DFT results

The V_O-As_Si complex in α-quartz SiO2 (total magnetic moment 1 μB for q = +2 and 0 μB for q = +1, metastable configuration at q = +1) was studied in r2SCAN meta-GGA (remark: it has rearranged away from the named sites; an unsure charge correction; such barriers missed their lab check, and real ones can be far lower), where its classical thermal barrier for hole capture from the 1D configuration-coordinate model, starting charge state +1 equals 0.17 eV.
Within r2SCAN+rVV10, WCl5-adsorbed hydroxylated anatase TiO2 (001) surface, 4.7 terminal OH groups/nm² (molecularly adsorbed at 0.78 per nm²) (remark: the real surface's reconstruction is left out; a bond of the surface opens) is found to have a Q_Bader(adsorbate), net of -0.31 e, a vacuum energy level shift on adsorption of 0.53 eV and an adsorbate spin magnetic moment from Hirshfeld partitioning (absolute value) of 0.99 μB.